DFT results

ωB97X-D3(BJ) predicts that the prereaction complex for gas-phase formation of MoH(C6H6)(OH)(CO)2 from Mo(C6H6)(CO)2 and H2O by oxidative addition (OA) (singlet) has an O–H separation for the bond that undergoes scission in the reaction of 0.97 Å, an O-H Mayer bond order (bond broken by the reaction) of 0.96, a d(Mo–O) for the bond formed by the reaction of 2.33 Å, a Mayer bond order (MBO) of the Mo–O bond created during the reaction of 0.31, a d(Mo–H) for the bond formed by the reaction of 2.76 Å and a Mayer bond order (MBO) of the Mo–H bond created during the reaction of 0.00.